* hydrogen-terminated silicon (110) with one Si-H bond per top-layer atom, etch step F2(g) → F (on a further H) + F (on the site's own Si), with the surface's Si-Si (the named bond) and Si-H parted, which frees HF (the first reaction of F2 near the Si-Si back bond of (*Si)(*SiH)2SiF), 1.25 nm² cell: r²SCAN+rVV10 change Δp in the outward component of the cell's electric dipole moment from the starting surface to the final state with products adsorbed -0.14 e Å
* α-cristobalite SiO2(101) with 4.9 single silanols per nm², etch step (*O)SiF3 + MeOH(g) → *OH + SiF3(OCH3)(g) (MeOH breaking the last Si-O back bond; once the site has reacted with 2 HF), 1.63 nm² cell: r²SCAN+rVV10 change in outward dipole moment per cell after the reaction step and removal of any gaseous product, relative to the surface before the step 0.25 e Å